1. H interstitial near the SiO$_2$/Si(001) interface (model 2), 0.1 Å into the Si from interface 2, bonded to 2 Si at charge +1, bonded to 1 Si at charge -1, Fermi level at the VBM of Si, against H2 molecules: HSE (remark: one site in one model; includes a wider rearrangement of the stack; not checked against measurements) formation energy (charge +1) -0.01 eV